* BaMgAl3 (I-4m2, no. 119), -1% uniaxial deformation along [100]: r²SCAN lowest ω_opt(Γ) (< 0 if imaginary) 111.7 1/cm
* magnesium metastannate (MgSnO3) (Pnma, no. 62): MACE-MPA-0 (machine-learned potential) (remark: without LO-TO splitting) highest optical phonon frequency at Γ 687 1/cm
* Pt4S2SeOTe4 (Cm, no. 8): rVV10 compression modulus 59 GPa
* Hf2CN4 (P-3m1): HSE theoretical band-gap energy 3.5 eV
* NbAuAl2 (P4/mmm, no. 123), +1% isotropic strain within the (100) plane: HSE N(E) within ~0.2 eV of E_F 0.230 states/eV per atom, Fermi-surface average of v_F 6.402 10⁵ m/s, E_strained − E_unstrained 2.322 meV atom⁻¹, mean in-plane normal stress in the tension-positive convention 2.363 GPa
* IrPdO4 (Cmmm, no. 65): AM05 (remark: doubtful: it includes the strain energy of another functional's geometry) heat of formation -0.5 eV atom⁻¹
* K2NaNbSe4 (I-42m, no. 121): GGA-PBEsol hole effective mass (harmonic mean over directions) 0.790 m0, VRH shear modulus G 3.99 GPa, Young's modulus E in the Hill approximation 11.17 GPa, elastic modulus C11 39.66 GPa, elastic modulus C12 7.59 GPa
* Mg3La2Cu (Pmm2, no. 25): HSE theoretical band-gap energy 0.0 eV
* V2Ga3 (C2/m, no. 12), lattice parameters set to V2Al3 values: LDA N(E) within ~0.2 eV of E_F 0.449 states/eV per atom
* Ga2Al2B3As7 (I-4m2, no. 119): r²SCAN0+SOC theoretical band-gap energy 2.1 eV
* MgCdSc8Zr2 (I4/mmm, no. 139): GGA-PBEsol N(E) within ~0.4 eV of E_F 1.400 states/eV per atom
* Mg2Pd3Sn2 (R3m, no. 160): GGA-PBEsol compression modulus 105 GPa